sodium lanthanum sulfide (space group R3m, no. 160) was studied in an optimally tuned hybrid with spin-orbit coupling, where its calculated band gap equals 4.07 eV.
Within r2SCAN+U, RbVF3 (space group P63/mmc, no. 194) is found to have a formation energy of -3.04 eV per atom.
BaPt (space group P63/mmc, no. 194) (no spin) was studied in r2SCAN+rVV10, where its calculated band gap equals 0.00 eV.
Dy2RhAg (space group Fm-3m, no. 225) was studied in r2SCAN meta-GGA, where its density equals 10.38 g/cm³, its energy above competing phases equals 26 meV/atom and its states at Fermi level equals 0.57 per eV per atom.
PaNSe (space group R-3m) was studied in HSE06 hybrid DFT, where its calculated least direct gap equals 2.50 eV.
Within r2SCAN meta-GGA, YHfN2 (space group Fd-3m, no. 227) is found to have a formation energy of -1.98 eV per atom.
BaBe3O4 (space group P-62c, no. 190) was studied in r2SCAN meta-GGA, where its bulk modulus equals 144 GPa.
Within HSE06 hybrid DFT, NaMn4O8 (space group P42/m, no. 84) (element: Na) is found to have a mean binding energy of the Na of 3.18 eV, a mean voltage for removing all the Na of 3.18 V, a swelling with the Na, against the emptied crystal of 4.0 %, a calculated band gap with all the Na removed of 3.06 eV, a largest strain on taking out all its Na of 2.0 % and a mean voltage of taking out all its Na of 3.18 V.